Computed values

| Compound | System | Theory | Remark | log10 k at 100 °C (high-pressure limit, k in cm³ molecule⁻¹ s⁻¹) | log10 k at 200 °C (high-pressure limit, k in cm³ molecule⁻¹ s⁻¹) | log10 k at 300 °C (high-pressure limit, k in cm³ molecule⁻¹ s⁻¹) | log10 k at 400 °C (high-pressure limit, k in cm³ molecule⁻¹ s⁻¹) |
|---|---|---|---|---|---|---|---|
| the gas-phase ligand exchange WO2Cl2 + SiH(CH3)3 → WH(O)2Cl + SiCl(CH3)3 | - | transition-state theory with Eckart tunneling on CCSD(T)//ωB97X-D3(BJ) | not checked against measurements; its basis overbinds saddles with such heavy atoms, so the barrier is probably too low | -25.7 | -23.4 | -21.9 | -20.9 |
| the gas-phase ligand exchange MoF5 + SiH(CH3)3 → MoHF4 + SiF(CH3)3 | - | transition-state theory with Eckart tunneling on PW6B95-D3(BJ)//ωB97X-D3(BJ) (ωB97X-V for some structures) | not checked against measurements | -16.4 | -16.2 | -16.0 | -15.8 |
| gas-phase reaction Al(CH3)3 + Si(OH)3(Si(OH)3) → Al(Si(OH)3)(CH3)2 + Si(OH)3(CH3) | second reactant: a molecular model of an oxygen vacancy, which is an Si-Si bond; surface modeled: silica | transition-state theory with Eckart tunneling on ωB97M-V//ωB97X-D3(BJ) | not checked against measurements; the pair has a much lower bound form, so the molecule may stay on the site instead; another of the model's groups binds in the highest saddle, which may lie too low | -21.5 | -20.6 | -20.0 | -19.5 |
| gas-phase reaction TaBr4I + HI → TaBr3I2 + HBr | - | transition-state theory with Eckart tunneling on PW6B95-D3(BJ)//ωB97X-D3(BJ) | the same calculation in ωB97M-V missed its lab check on rates | -16.2 | -15.7 | -15.4 | -15.1 |
| formation of Si(CH3)3 and SiCl4 from SiCl(CH3)3 and SiCl3 via gas-phase abstraction | - | transition-state theory with Eckart tunneling on PW6B95-D3(BJ)//ωB97X-D3(BJ) | - | -26.2 | -23.8 | -22.2 | -21.1 |
| gas-phase reaction IrClF5 + HCl → IrCl2F4 + HF | - | transition-state theory with Eckart tunneling on PW6B95-D3(BJ)//ωB97X-D3(BJ) | the same calculation in ωB97M-V missed its lab check on rates; one step's saddle wasn't found in DFT; strong spin-orbit coupling is left out | -22.6 | -20.3 | -18.9 | -17.8 |
| gas-phase silylation reaction MoO2I2 + SiHCl3 → MoO2(SiCl3)I + HI | - | transition-state theory with Eckart tunneling on PBE0-D3(BJ)//ωB97X-D3(BJ) | not checked against measurements | -35.8 | -31.3 | -28.4 | -26.3 |
| the gas-phase ligand exchange HfCl4 + GeH4 → HfHCl3 + GeH3Cl | - | transition-state theory with Eckart tunneling on ωB97M-V//ωB97X-D3(BJ) | not checked against measurements | -33.5 | -29.1 | -26.3 | -24.3 |
| ligand-exchange pathway from Pt(CH2CHCH2)2 + BH3 to PtH(CH2CHCH2) + BH2CH2CHCH2 in the gas phase | - | transition-state theory with Eckart tunneling on PBE0-D3(BJ)//ωB97X-D3(BJ) | not checked against measurements | -18.1 | -15.6 | -14.0 | -13.2 |
| gas-phase abstraction SiH(N(CH3)2)3 + H → SiH(N(CH2)(CH3))(N(CH3)2)2 + H2 | - | transition-state theory with Eckart tunneling on PW6B95-D3(BJ)//ωB97X-D3(BJ) | - | -10.9 | -10.7 | -10.6 | -10.5 |
| gas-phase reaction Sc(N(CH3)2)3 + CH3 → Sc(CH3NCH2)(N(CH3)2)2 + CH4 | - | transition-state theory with Eckart tunneling on r2SCAN-D4//ωB97X-D3(BJ) | not checked against measurements | -10.6 | -11.1 | -11.4 | -11.6 |
| formation of Ga(CH2)(CH3)2 and CHF3 from Ga(CH3)3 and CF3 via gas-phase abstraction | - | transition-state theory with Eckart tunneling on ωB97M-V//ωB97X-D3(BJ) | - | -17.0 | -16.4 | -15.9 | -15.5 |
| gas-phase abstraction Cu(P(CH3)3)(acac) + OH → Cu(P(CH2)(CH3)2)(acac) + H2O | acac: acetylacetonate | transition-state theory with Eckart tunneling on PBE0-D3(BJ)//ωB97X-D3(BJ) | not checked against measurements; in ωB97M-V at 300 °C it's limited by collisions, so only an upper bound; overstated, as the saddle lies below the reactants; the pair may be trapped as a complex | -9.3 | -9.2 | -9.2 | -9.1 |
| ligand-exchange pathway from TiBr4 + In(CH3)3 to Ti(CH3)Br3 + In(CH3)2Br in the gas phase | - | transition-state theory with Eckart tunneling on PW6B95-D3(BJ)//ωB97X-D3(BJ) | not checked against measurements; part of the path wasn't followed, so the barrier may be higher | -15.8 | -15.7 | -15.6 | -15.5 |
| the gas-phase abstraction Ru(PhEt)(chd) + F → Ru(cyclo[C(CHCH3)CHCHCHCHCH])(chd) + HF | PhEt: ethylbenzene, chd: 1,3-cyclohexadiene | transition-state theory with Eckart tunneling on ωB97M-V//ωB97X-D3(BJ) | not checked against measurements; in ωB97M-V at 300 °C it's limited by collisions, so only an upper bound; overstated, as the saddle lies below the reactants | -9.3 | -9.2 | -9.2 | -9.2 |
| ligand-exchange pathway from TiBr4 + GeH4 to TiHBr3 + GeH3Br in the gas phase | - | transition-state theory with Eckart tunneling on PW6B95-D3(BJ)//ωB97X-D3(BJ) | not checked against measurements | -31.0 | -27.1 | -24.5 | -22.7 |